We ran r2SCAN+rVV10 on a (110)-oriented orthorhombic RaSe5Sn2 surface [Pbam] and found that its surface energy γ is 0.33 J m-2.
We ran r²SCAN on a (0001)-oriented hexagonal HfLi8O6 surface [P63cm] and found that its surface energy γ is 0.63 J m-2.
When a (01-12)-oriented rhombohedral C2KO6Sc surface [R-3] is calculated with r²SCAN, the surface energy γ is 0.49 J m-2.
When a (001)-oriented orthorhombic IrO6Os2 surface [Pbcn] is calculated with r²SCAN, the surface energy γ is 1.41 J m-2.